DFT results

Cu₂HgSnSeS₃ [No. 8] by DFT-HSE06 => formation energy -0.39 eV/atom
Hf₂Ni₂Au [No. 127] by DFT (LDA) (remark: doubtful: it includes the strain energy of another functional's geometry) => formation energy -0.63 eV/atom
Sc₅InSb₂Te₄ [No. 1] by SevenNet-l3i5 (machine-learned potential) => formation energy -0.97 eV/atom
CaScPt₂Al [No. 119] by DFT-PBEsol => formation energy -1.00 eV/atom
Ba₃Ta₂TiO₉ [No. 164] by DFT-r2SCAN => formation energy -3.28 eV/atom
CsCaI₃ [No. 167] by DFT-r2SCAN => formation energy -1.99 eV/atom
Zn₄Se₂STe [No. 121] by DFT-r2SCAN => formation energy -0.80 eV/atom
PdPtAuZn [I4/mmm] by DFT-PBEsol => formation energy -0.32 eV/atom
InSbSe₃ [No. 36], sheet, layer number N = 1 by r2SCAN+D3(BJ) => formation energy -0.42 eV/atom
Na₆H₂Cl₃F [No. 8] by DFT-r2SCAN => formation energy -1.58 eV/atom
Ti₂RuNiSb₂ [No. 122] by DFT-PBEsol => formation energy -0.63 eV/atom
Li₂TlAsSe₂S₂ [No. 42] by DFT-PBEsol => formation energy -0.60 eV/atom
Re₃Fe₃AlGa [No. 69] by DFT-PBEsol => formation energy 0.07 eV/atom
CsLiTiF₆ [No. 149] by DFT-r2SCAN => formation energy -3.53 eV/atom
LiCdBO₃ [No. 2] by GAM (remark: doubtful: it includes the strain energy of another functional's geometry) => formation energy -1.73 eV/atom
CaMg₅P₄ [No. 164] by DFT-HSE06 => formation energy -0.91 eV/atom
Ru₃NiAl₆ [No. 38] by DFT (LDA) (remark: doubtful: it includes the strain energy of another functional's geometry) => formation energy -0.63 eV/atom
TaMoTe₄ [No. 31] by rVV10 => formation energy -0.23 eV/atom
ZrPtS3Te [P3m1] by rev-vdW-DF2 => formation energy -1.02 eV/atom
HfIrRhSn [I-4m2] by DFT-PBEsol => formation energy -0.73 eV/atom
La₄Pd₃PtGe₄N₄ [No. 121] by PET-OMat-S (machine-learned potential) => formation energy -0.97 eV/atom
Pd₅Ag₄ [No. 139] by PET-MAD-S 1.6 (machine-learned potential) => formation energy -0.02 eV/atom
PbCd₃Se₂S₂ [No. 8] by DFT-HSE06 => formation energy -0.66 eV/atom
TaNb2Si2 [P4/mbm] by MS-B86bl => formation energy -0.62 eV/atom
HfGeSe4 [I41/a] by DFT-PBEsol => formation energy -0.64 eV/atom
MnCrAl2B2 [C2/m] by DFT-PBEsol => formation energy -0.40 eV/atom
Mg4ZnSn3 [P4/mmm] by N12 (remark: doubtful: it includes the strain energy of another functional's geometry) => formation energy -0.11 eV/atom
Ga₂Al₅Sb₇ [No. 160] by DFT-r2SCAN => formation energy -0.26 eV/atom
CaAuInGa [No. 12] by DFT-HSE06 (remark: doubtful: it includes the strain energy of another functional's geometry) => formation energy -0.59 eV/atom
FeSeS [P21/c] by DFT-r2SCAN => formation energy -0.41 eV/atom
Hf₇ZrC₃N₅ [No. 156] by MS-B86bl (remark: doubtful: it includes the strain energy of another functional's geometry) => formation energy -1.30 eV/atom
DySBr [Pmmn], sheet, 1 layer by r2SCAN+D3(BJ) => formation energy -2.35 eV/atom